Q: What does r2SCAN+rVV10 give for a free-standing (100) film of 8 cation layers cut from rock salt (Fm-3m) AlN (2×2 cell, with 2 H2O taken up on each face per 32 Å² cell) (remark: not checked against measurements; it may have no barrier to the lower form; sensitive to the arrangement of H; only metastable; the k-mesh can miss a band edge)?
A: The mean electron affinity χ of the two faces, referenced to the bulk conduction band minimum is -4.25 eV.

Task: estimate the r2SCAN+rVV10 result for the band of the bend of OH bonded to Si (mixed with the rock of CH3 bonded to N; antisymmetric N-C stretch of CH3 bonded to N; the highest in wavenumber of 3 such; one mode per cell) at the reacting site after the step O-H* + HfCp(NMe2)3 → O-Hf(C5H5)(NMe2)2* + HNMe2 on alpha-cristobalite SiO2 (101) surface carrying 4.9 × 10¹⁴ single silanols/cm² (lateral cell size 1.6 nm²) (remark: such values missed their lab check in r2SCAN+rVV10; the product may have lower forms).
Answer: harmonic vibrational wavenumber ν̃ 1186 1/cm

Q: What does one-shot HSE06 on r2SCAN+rVV10 orbitals and geometries give for a free-standing (010) film of 6 cation layers cut from polar orthorhombic (Pca21) HfO2 (polar axis c, 2×1 cell, bare, doped with 2 Y for Hf and 1 O vacancy per 53 Å² cell, dopants in the outermost cation layer at the face with the higher vacuum level before doping) (remark: the same calculation in r2SCAN+rVV10 missed its lab check; includes the doped film's leaving its phase with the dopants in the middle)?
A: The Y segregation energy relative to the slab centre (negative if favourable) is 0.354 eV per Y.

Q: What does r2SCAN molecular dynamics give for one impact of a neutral 25 eV He atom on initially clean buckled-dimer Si(100)-p(2×2) with 13.5 F atoms added per nm² (normal incidence, impact parameters 0.72 Å to F (1.0 Å above the surface) and 1.81 Å to Si (0.2 Å below), slab at 0 K, depth measured from the topmost host atom, positive inward) (remark: one trajectory, not a mean)?
A: The potential energy change at 77.1 fs is 11.56 eV, the potential energy change at 118.8 fs is 11.22 eV and the potential energy change at 242.7 fs is 7.17 eV.

Task: estimate the r²SCAN result for H in an interstitial position adjacent to a C atom occupying an As lattice site (H_i–C_As) in cubic AlAs (charge -2, C2v symmetry, local vibrational mode: the 7th highest of 14, mostly of atoms other than the defect's H and C) (remark: may lie within the host's longitudinal optical band).
Answer: fraction of the mode's kinetic energy on an Al atom 1.98 Å from the defect's C (larger fraction of 2 such atoms) 0.23, fractional contribution to the mode's kinetic energy from the smaller contributor of 2 aluminum atoms 1.98 Å from the defect's carbon 0.23, fraction of the mode's kinetic energy on an Al atom 1.79 Å from the defect's H (larger fraction of 2 such atoms) 0.20 and fractional contribution to the mode's kinetic energy from the smaller contributor of 2 aluminum atoms 1.79 Å from the defect's hydrogen 0.20

Task: estimate the rev-vdW-DF2 result for CH3CHOH_ad on the rhodium (111) facet already bearing Cp ligands at a surface density of 1.9 nm⁻² (simulation cell of 1.57 nm² in the surface plane).
Answer: Bader charge on the adsorbate (net) -0.13 e, work function change upon adsorption, ΔΦ -0.11 eV and largest harmonic frequency of the adsorbed species 3341 1/cm

Q: What does harmonic transition-state theory on optB88-vdW//rev-vdW-DF2 give for the reaction MoO(OH)Br2* → MoOBr2* + OH* on Mo/Si-terminated tetragonal MoSi2(110) (remark: the same calculation in rev-vdW-DF2 missed its lab check on barriers)?
A: The 200 °C forward rate constant, log10(k/s⁻¹) is 5.0, the 300 °C forward rate constant, log10(k/s⁻¹) is 6.2, the 400 °C forward rate constant, log10(k/s⁻¹) is 7.1 and the log10 of the backward rate constant in site⁻¹ s⁻¹ at 300 °C and unit coverages is 7.2.

Q: What does HISS give for a Si vacancy adjacent to a vanadium atom occupying a Si lattice site in 4H-SiC (hk configuration on the Si sublattice, M = 0 μB (q = +1) and 1 μB (q = 0), metastable geometry in the +1 charge state) (remark: the same atoms are lower as another defect; the spin is unsure; may be a broken-symmetry spin state; a lower electronic state was found; such values missed their lab check)?
A: The FWHM at 0 K of the luminescence from electron capture by a centre of charge +1 is 0.41 eV.

Q: What does HISS give for a Bi atom occupying a La lattice site (Bi_La) in A-La2O3 (N↑ − N↓ equivalent to 0 μB at q = 0 and 1 μB at q = -1, higher-lying local minimum at q = 0) (remark: one charge is never the lowest (negative U); from an extrapolated curve; such barriers missed their lab check, and real ones can be far lower)?
A: The classical thermal barrier for electron capture from the 1D configuration-coordinate model, starting charge state 0 is 0.03 eV and the Marcus activation energy for electron capture by the defect in charge state 0 is 0.02 eV.

Task: estimate the rev-vdW-DF2 result for Al(CH2CHCH2)(CH3)2(a) → Al(CH2CHCH2)(CH3)(a) + CH3(a) at the Al-terminated NiAl(100) surface (remark: this method puts whole depositions too far uphill).
Answer: reaction energy at infinite separation of the adsorbed species -0.32 eV

Q: What does RPBE on r2SCAN geometries give for V substituting for Ta in amorphous Ta50N32O18 (avg. over sites) (remark: not checked against measurements; a learned potential made the glass; some hops end in hardly any well; sites were chosen for an easy hop of the host's atom)?
A: The migration energy for exchange with a neighbouring Ta vacancy is 1.12 eV.

Q: What does PBEsol on r2SCAN geometries give for an excess Ir atom in BPSG with B:P:Si = 3:2:14 (q = +1, midgap Fermi level, mean over the most stable site in each supercell) (remark: not checked against measurements; the glass is a bond-switching model)?
A: The dissolution energy relative to bulk Ir is 5.96 eV and the solution energy (atomic Ir reference) is -2.42 eV.